Calculated properties

Compound & Symmetry & Functional & B0 [GPa] \\
\hline
tetragonal GaAg₂SrSi & #107 & SevenNet-0 (machine-learned potential) & 57 \\
hexagonal AlScGe & #189 & PBEsol & 92 \\
hexagonal AgCuSr₂P₂ & #187 & PBEsol & 68 \\
cubic Cu₃V & #225 & HSE06 & 159 \\
cubic CuAgLaSr & #216 & PBEsol & 48 \\
hexagonal Zn₄HfAl & #191 & PBEsol & 105 \\
orthorhombic AlZn₂Sr₂ & #71 & PBEsol & 37 \\
monoclinic ordered Ba₀.₂Ca₀.₈Te & #12 & PBEsol & 38 \\
Mo6RuAl & Pm-3 & PBEsol & 263 \\
cubic InIrHfMg & #216 & SevenNet-0 (machine-learned potential) & 129 \\
Ga2Al3Sb5 & C2 & PBEsol & 53 \\
SnSiGe5C & Cm & PET-OMAD-S (machine-learned potential) & 78 \\